DFT results

Task: estimate the HSE06 result for a substitutional Cd atom (CdSi) in diamond cubic Si in Fd-3m (charge -1, spin 1/2, about Cs symmetry, nucleus: Si with 4 Si at 2.35 to 2.36 Å, 6.07 Å from the atom with the most spin, mean of 2 alike) (remark: sensitive to the k-mesh; the isotropic part lacks core polarization).
Answer: ²⁹Si A-tensor principal component of least magnitude -6.89 MHz, median-magnitude eigenvalue of A(²⁹Si) -7.37 MHz and ²⁹Si principal hyperfine coupling constant of largest magnitude -17.3 MHz

Task: estimate the HSE06 result for a B substitutional on C (BC) in 4H-SiC (4H polytype, charge 0, spin 1/2, on the quasi-cubic site of C, about C1 symmetry, nucleus: Si with 3 C at 1.87 to 1.91 Å and 1 B at 1.97 Å, 1.97 Å from the atom with the most spin) (remark: the isotropic part lacks core polarization).
Answer: ²⁹Si A-tensor principal component of least magnitude 0.85 MHz, median-magnitude eigenvalue of A(²⁹Si) 2.95 MHz and ²⁹Si principal hyperfine coupling constant of largest magnitude -45.4 MHz

Task: estimate the HSE06 result for a vacant Si site (VSi) in β-Si3N4 in P6_3/m (charge -1, spin 1/2, about C1 symmetry, nucleus: Si with 4 N at 1.69 to 1.74 Å, 1.69 Å from the atom with the most spin) (remark: the isotropic part lacks core polarization).
Answer: ²⁹Si A-tensor principal component of least magnitude 19.5 MHz, median-magnitude eigenvalue of A(²⁹Si) 26.8 MHz and ²⁹Si principal hyperfine coupling constant of largest magnitude 27.6 MHz